First-principles data

Compound, Symmetry, Method, Remark, Result
MnK2S2, Ibam, r2SCAN+rVV10, -, B0 30 GPa
CaZn5, P6/mmm, r²SCAN, -, shear modulus 47.5 GPa; Young's modulus of elasticity 117 GPa; Poisson's ratio 0.23; theoretical density 5.97 g/cm³; B 72.5 GPa; universal anisotropy index A^U 0.22
CuBaTe2S4, I-42m, r²SCAN, -, minimum copper–sulfur bond distance d_min 2.32 Å; minimum tellurium–sulfur bond distance d_min 2.66 Å; minimum barium–sulfur bond distance d_min 3.26 Å
C4H7NO6P2S2, P-1, r2SCAN+rVV10, -, stiffness matrix element C24 12.0 GPa; stiffness matrix element C25 9.3 GPa; stiffness matrix element C26 4.7 GPa; stiffness matrix element C34 6.2 GPa; stiffness matrix element C35 10.2 GPa; stiffness matrix element C36 1.5 GPa
Ni5SiS2, I4/mmm, r2SCAN+rVV10, "metallic, and in good metals electrons carry most of the heat", bulk-to-shear modulus ratio 1.42; longitudinal elastic wave velocity (vl) 4.68 km s⁻¹; sound velocity vT (shear mode) 2.82 km s⁻¹; average acoustic velocity 3.12 km s⁻¹; Debye temperature 395 K; κ_min 1.0 W/mK
Sc3YP3, P2_13, r²SCAN, -, mean atomic volume 18.9 Å³ per atom
SnAu3Ca4, R-3m, r²SCAN, -, mean imaginary part of the interband dielectric function from 800 to 2500 nm 34
ZnFeMn2, P4mm, r²SCAN, -, enthalpy of formation 0.01 eV per atom